Calculated properties

[ωB97M-V/SMD//B3LYP-D4] first transition state in the aqueous cleavage of the Si-O bond of Si(OH)3-OSi(OH)3 (a cluster model of SiO2) by acid hydrolysis with H3O⁺, 2 further explicit waters, etchant at 1 mol/L, associative path; at this point: Si-O forms and H transfer: Si-O Wiberg bond order (bond to the leaving group) = 0.50, intrinsic atomic orbital charge on the central Si = 1.90 e, intrinsic atomic orbital charge on the leaving O = -0.90 e, Si-O Wiberg bond order (forming bond) = 0.27